Simulation summary

GaInB2N4 (space group Amm2), ε_[010] = +2.4%, uniaxial by DFT (r2SCAN) (remark: without LO-TO splitting) -> top zone-centre optical mode 934 1/cm
B3NP2 (space group Imm2) by DFT (r2SCAN) (remark: without LO-TO splitting) -> top zone-centre optical mode 958 1/cm
Cd5MgSe4Te2 (space group P31m) by DFT-PBEsol (remark: without LO-TO splitting) -> top zone-centre optical mode 258 1/cm
Ag3Cu (space group Pm-3m) by rev-vdW-DF2 (remark: without LO-TO splitting) -> top zone-centre optical mode 185 1/cm